DFT results

1. Zn2MgSrSi2(11-20) [No. 164], 8.4 Å film: WC N(E) within ~0.2 eV of EF 0.118 states/eV per atom